Cu3Ni3C2 (R32)
functional: DFT-LDA
DOS within ~0.2 eV of EF: 0.415 states/eV per atom

InAsS2 (R-3m)
functional: OFR2
DOS within ~0.2 eV of EF: 0.198 states/eV per atom
average band velocity magnitude at EF: 7.630 10⁵ m/s

cubic Cr3Os (Pm-3n, cubic)
functional: r²SCAN
remark: doubtful: the average over energy may be far from the value at the Fermi level itself, and can even change the other way
DOS within ~0.2 eV of EF: 1.194 states/eV per atom

Sc2TiCu (P4/mmm), -1% uniaxial strain along [001]
functional: LDA (VWN)
DOS within ~0.2 eV of EF: 1.185 states/eV per atom
average band velocity magnitude at EF: 2.380 10⁵ m/s

Nb5Pb (Cmmm), +3.6% shear strain between [001] and [100]
functional: r2SCAN+rVV10
DOS within ~0.2 eV of EF: 0.779 states/eV per atom

monoclinic IrPt2PdSi4 (Pm, monoclinic)
functional: LAK
DOS within ~0.2 eV of EF: 0.214 states/eV per atom

tetragonal Ti3Fe2Pd (P4/mmm, tetragonal)
functional: vdW-DF
DOS within ~0.2 eV of EF: 0.705 states/eV per atom

tetragonal Sc5Ag4Li (P4/mmm, tetragonal)
functional: GGA-PBEsol
DOS within ~0.2 eV of EF: 0.973 states/eV per atom

tetragonal Ca2VO4 (I4/mmm, tetragonal)
functional: r2SCAN+SOC
DOS within ~0.2 eV of EF: 0.261 states/eV per atom
highest spin magnetic moment among all atomic sites: 0.956 μ_B
highest atom-resolved orbital moment mL in absolute value: 0.023 μ_B

tetragonal ZrTl2Ga (I4/mmm, tetragonal)
functional: OFR2
DOS within ~0.2 eV of EF: 0.320 states/eV per atom
average band velocity magnitude at EF: 7.220 10⁵ m/s

tetragonal Ag4Cu3Al (I4/mmm, tetragonal)
functional: DFT-LDA
DOS within ~0.2 eV of EF: 0.298 states/eV per atom

monoclinic In4N2PAs (Cm, monoclinic)
functional: r²SCAN
DOS within ~0.2 eV of EF: 0.132 states/eV per atom

cubic YAuZn4 (F-43m, cubic)
functional: WC
DOS within ~0.2 eV of EF: 0.537 states/eV per atom

rhombohedral W4C3 (R-3m, rhombohedral)
functional: GGA-PBEsol
DOS within ~0.2 eV of EF: 0.465 states/eV per atom
isotropic shear modulus μ (Hill approximation): 151.6 GPa
Hill-averaged Young's modulus: 397.0 GPa
elastic constant C11: 535.6 GPa
elastic constant C12: 180.9 GPa
elastic constant C13: 290.9 GPa

tetragonal TiCoNi2 (P4/mmm, tetragonal)
functional: r²SCAN
DOS within ~0.2 eV of EF: 0.467 states/eV per atom
average band velocity magnitude at EF: 2.247 10⁵ m/s
near-EF spin polarization: -87.21 %
isotropic shear modulus μ (Hill approximation): 112.4 GPa
Hill-averaged Young's modulus: 285.0 GPa
elastic constant C11: 295.8 GPa

monoclinic Ag5Ni3 (P2/m, monoclinic)
functional: AM05
DOS within ~0.2 eV of EF: 0.799 states/eV per atom

hexagonal Sb2Te (P-3m1), +4.5% shear strain between [11-20] and [1-100]
functional: rVV10
DOS within ~0.2 eV of EF: 0.084 states/eV per atom
E_strained − E_unstrained: 5.453 meV per atom
stress in shear: 1.095 GPa

tetragonal Ti4NiAg (P4/mmm, tetragonal)
functional: HSE
DOS within ~0.2 eV of EF: 0.506 states/eV per atom
isotropic shear modulus μ (Hill approximation): 57.49 GPa
Hill-averaged Young's modulus: 150.9 GPa
elastic constant C11: 236.4 GPa
elastic constant C12: 65.59 GPa
elastic constant C13: 110.5 GPa

hexagonal SrPdSb (P6_3/mmc, hexagonal)
functional: OFR2
DOS within ~0.2 eV of EF: 0.880 states/eV per atom

tetragonal CaPdAgPb2 (I-4m2, tetragonal)
functional: LAK
DOS within ~0.2 eV of EF: 0.532 states/eV per atom

B2 PdAl, -0.8% biaxial strain in the (001) plane
functional: optB88-vdW
DOS within ~0.2 eV of EF: 0.321 states/eV per atom
average band velocity magnitude at EF: 10.48 10⁵ m/s

Ta4Au (Fmmm)
functional: r²SCAN
DOS within ~0.2 eV of EF: 0.907 states/eV per atom

Mg4CuS5 (Immm)
functional: GGA-PBEsol
DOS within ~0.2 eV of EF: 0.370 states/eV per atom

orthorhombic NiSi (Pmmn, orthorhombic)
functional: vdW-DF-cx
DOS within ~0.2 eV of EF: 0.276 states/eV per atom
average band velocity magnitude at EF: 5.869 10⁵ m/s